borophosphosilicate glass (BPSG) with 3 B and 2 P atoms per 14 Si atoms (Si28B6P4O75 cell), one HCl molecule, at one cell's limiting aperture, a ring window of 7 Si, 2 B and 9 O atoms, centered 2.1 Å from the closest atom of the undeformed glass, nearest contact H–O 1.95 Å
functional: r²SCAN+rVV10
remark: the glass is a bond-switching model; for the intact gas, which may also react with the glass; the top is approximate, as no saddle converged
site-to-site jump distance across the barrier: 6.1 Å
largest shift in position of a glass atom from before to after the hop: 0.4 Å
diffusion barrier of that individual hop from its less stable site, with coarser settings: 0.66 eV
single-hop migration barrier from the deeper site (coarser settings): 0.94 eV

the reaction NH2N* → NH2* + N* on Ir(211)
functional: harmonic transition-state theory on optB88-vdW//rev-vdW-DF2
remark: the same calculation in rev-vdW-DF2 missed its lab check on barriers
base-10 logarithm of the forward reaction rate constant in s⁻¹ at 200 °C: 6.7
base-10 logarithm of the forward reaction rate constant in s⁻¹ at 300 °C: 7.7
base-10 logarithm of the forward reaction rate constant in s⁻¹ at 400 °C: 8.4
log10(k_rev/s⁻¹) at 300 °C, per site at unit coverages: -5.9

α-cristobalite SiO2(101) surface with a single-silanol density of 4.9 nm⁻², reaction O-HfI3* + H2O → O-HfI2(OH)* + HI (co-reactant's ligand exchange; following O-H* + HfI4 → O-HfI3* + HI; the grafted Hf is bonded to one O and one OH of the surface), surface cell area 1.63 nm²
functional: HSE06-D3(BJ)//r²SCAN+rVV10
remark: not checked against measurements
precursor-state adsorption energy before reaction (negative = bound): -1.16 eV
overall reaction energy, from separated reactants to separated products: 0.24 eV
reaction energy from separated reactants to adsorbed products, before desorption: -0.24 eV
desorption energy of the gas-phase product: 0.47 eV

the reaction SiHI* → SiH* + I* on Si/Ti-terminated C54-TiSi2(131) (axes a < b < c)
functional: optB88-vdW//rev-vdW-DF2
remark: the same calculation in rev-vdW-DF2 missed its lab check
forward barrier Ea,fwd, referenced to the adsorbed reactant: 0.03 eV